Calculated properties

A (100) slab of barium monosilicide (BaSi) (space group Cmcm, No. 63) (d_slab = 12.3 Å) was studied in r2SCAN meta-GGA, where its E_vac − EF equals 3.06 eV.
Within DFT (PBE), the (110) surface of half-Heusler YAuSn (space group F-43m) (11.7 Å film) is found to have an E_vac − EF of 3.92 eV.
a Ti₂NiSn(100) slab (space group Ama2, No. 40) (d_slab = 9.1 Å) was studied in DFT (PBEsol), where its E_vac − EF equals 4.24 eV.
Within DFT (PBE), the (100) surface of NiSb2 (space group Pnnm) (7.8 Å film) is found to have an E_vac − EF of 4.44 eV.
Within DFT (PBEsol), a BiSbSeTe₂(010) slab (space group Cm, No. 8) (d_slab = 6.4 Å) is found to have an E_vac − EF of 4.66 eV.
a Nb₃Te₄(0001) slab (space group P6₃/m, No. 176) (d_slab = 9.0 Å) was studied in r²SCAN+rVV10, where its E_vac − EF equals 4.50 eV.
a Ti₂NP(112̄0) slab (space group R3̄m, No. 166) (d_slab = 4.8 Å) was studied in DFT (PBE), where its E_vac − EF equals 4.21 eV.
The (110) surface of Ru2GeSi (space group P4/mmm) (4.2 Å film) was studied in DFT (PBEsol), where its E_vac − EF equals 4.89 eV.
a SrPd₂Ge₂(100) slab (space group I4/mmm, No. 139) (d_slab = 4.4 Å) was studied in optB88-vdW, where its E_vac − EF equals 3.49 eV.
The (0001) surface of SnGe (space group P-6m2) (21.6 Å film, hydrogen-capped) was studied in DFT (PBEsol), where its E_vac − EF equals 4.52 eV.
A (100) thin film of indium bismuthide (InBi) (t ≈ 10 Å, outermost Bi atoms replaced with Sb) was studied in DFT-LDA, where its E_vac − EF equals 4.28 eV.
The (0001) surface of beta-MoSi2 (space group P6222) (4.4 Å film) was studied in SCAN, where its E_vac − EF equals 4.22 eV. In the lab, MoSi2 (I4/mmm) shows a work function of 4.5 eV.
Within DFT (PBE), an Al₂CS(112̄0) slab (space group R3m, No. 160) (d_slab = 10.2 Å) is found to have an E_vac − EF of 4.02 eV.
Within DFT (PBE), a KYAl₈(010) slab (space group C2/m, No. 12) (d_slab = 8.6 Å) is found to have an E_vac − EF of 3.81 eV.
The (110) surface of TiNbRu2 (space group P4/mmm) (4.3 Å film) was studied in RPBE, where its E_vac − EF equals 3.88 eV.
Within DFT (PBEsol), a Li₂Au₅(100) slab (space group C2/m, No. 12) (d_slab = 9.4 Å) is found to have an E_vac − EF of 4.12 eV.
A sheet of WVSe2S2 was studied in DFT (PBE) (remark: doubtful), where its E_vac − EF equals 5.52 eV.
A (100) thin film of TiNiSi₂ (~8 Å thick, indexed on the ordered crystal's axes) was studied in rSCAN, where its E_vac − EF equals 4.43 eV.
A (010) thin film of FeNiB₂ (~9 Å thick, indexed on the ordered crystal's axes, outermost Fe replaced by Co) was studied in DFT-LDA, where its E_vac − EF equals 5.30 eV.
Within DFT (PBE), an ordered Ga₀.₅Al₀.₅(101̄0) slab (space group R3̄m, No. 166) (d_slab = 10.1 Å) is found to have an E_vac − EF of 4.07 eV.
A (101̄0) thin film of tantalum nitride (TaN) (t ≈ 7 Å, outermost Ta atoms replaced with Nb) was studied in DFT-LDA, where its E_vac − EF equals 4.27 eV.
Within WC, the (11-20) surface of CoNiSi4 (space group R-3m) (3.8 Å film) is found to have an E_vac − EF of 4.58 eV.
a Ca₃Cu₂O₄Cl₂(101) slab (space group I4/mmm, No. 139) (d_slab = 3.8 Å) was studied in r2SCAN meta-GGA, where its E_vac − EF equals 5.23 eV.
a CaAg(100) slab (space group Cmcm, No. 63) (d_slab = 8.2 Å) was studied in vdW-DF-C09, where its E_vac − EF equals 2.25 eV.